Computed values

transition-state theory on HSE06//r2SCAN+rVV10 with r2SCAN+rVV10's prefactor run on single Pb adatom on clean InP(110) (remark: the same calculation in r2SCAN+rVV10 missed its lab check on barriers) finished: rate per path of hopping in the second easiest direction (25 °C) = 0.0011 s⁻¹, rate per path of hopping in the second easiest direction (100 °C) = 1.2 s⁻¹, rate per path of hopping in the second easiest direction (250 °C) = 3600 s⁻¹, rate per path of hopping in the second easiest direction (400 °C) = 300000 s⁻¹
transition-state theory on PBEsol run on lone Pb ad-atom on Rh(110) (remark: the same calculation in r2SCAN+rVV10 missed its lab check on barriers) finished: rate per path of hopping in the second easiest direction (25 °C) = 3.7e-08 s⁻¹, rate per path of hopping in the second easiest direction (100 °C) = 0.00032 s⁻¹, rate per path of hopping in the second easiest direction (250 °C) = 9.7 s⁻¹, rate per path of hopping in the second easiest direction (400 °C) = 3000 s⁻¹
transition-state theory on PBEsol with r2SCAN+rVV10's prefactor run on single Cu adatom on one pseudomorphic layer of Ru grown on Mo(110) (remark: not checked against measurements; probably depends on the cell's size; the added element's arrangement is assumed; the prefactor is assumed, and may be tenfold off) finished: rate per path of hopping in the second easiest direction (25 °C) = 380 s⁻¹, rate per path of hopping in the second easiest direction (100 °C) = 39000 s⁻¹, rate per path of hopping in the second easiest direction (250 °C) = 7.7e+06 s⁻¹, rate per path of hopping in the second easiest direction (400 °C) = 1.4e+08 s⁻¹
transition-state theory on rev-vdW-DF2 with r2SCAN+rVV10's prefactor run on isolated Zn adatom on clean m-HfO2(-111) (remark: the same calculation in r2SCAN+rVV10 missed its lab check on barriers; the search for paths was incomplete; only a scale, as the barrier is under 3 kT) finished: rate per path of hopping in the second easiest direction (250 °C) = 1.3e+12 s⁻¹, rate per path of hopping in the second easiest direction (400 °C) = 2.5e+12 s⁻¹